Calculated properties

| Formula | Space group | System | Theory | Remark | Result |
|---|---|---|---|---|---|
| Hf3Pd5 | P4/mmm | (110) surface, 12.0 Å film | WC | - | density of states within about 0.2 eV of the Fermi level 0.572 states/eV per atom |
| Nb3W(0001) | R-3m | d_slab = 4.6 Å | SCAN+rVV10 | - | density of states within about 0.2 eV of the Fermi level 1.044 states/eV per atom |
| BaAu2GaSi(100) | P4/nmm | d_slab = 9.1 Å | MS-PBEl | doubtful | density of states within about 0.2 eV of the Fermi level 0.509 states/eV per atom |
| MoCoNi2 | - | (001) slab, thickness ≈ 8 Å, indexed as {0001} in the underlying hexagonal cell, Ag substituted for the outermost Co | DFT (r2SCAN) | - | density of states within about 0.2 eV of the Fermi level 1.052 states/eV per atom |
| HfIrCoAl | F-43m | - | optB86b-vdW | - | density of states within about 0.2 eV of the Fermi level 0.398 states/eV per atom; mean Fermi velocity 3.739 10⁵ m/s; spin polarisation near the Fermi level 43.08 %; largest spin moment on one atom 0.907 μB |
| VRhAs | - | (100) slab, approximately 12 Å thick, with Bi on the outermost As sites | DFT (PBEsol) | - | density of states within about 0.2 eV of the Fermi level 0.705 states/eV per atom; spin polarisation near the Fermi level 12.67 %; largest spin moment on one atom 0.948 μB |
| Sc4Zn3Si(10-10) | R-3m | d_slab = 5.4 Å | DFT (PBEsol) | - | density of states within about 0.2 eV of the Fermi level 1.042 states/eV per atom |
| BaZnIn3 | I4mm | - | hybrid DFT (HSE06) | - | density of states within about 0.2 eV of the Fermi level 0.311 states/eV per atom |